Simulation summary

We ran HSE06 hybrid DFT on strontium incorporated on the hafnium sublattice complexed with scandium incorporated on the hafnium sublattice in m-HfO2 (remark: the host may rearrange around Sc_Hf–Sr_Hf(0); the host may rearrange around Sr_Hf(0)) and found that its binding energy (positive means attraction) for neutral pair from neutral constituents is 0.98 eV.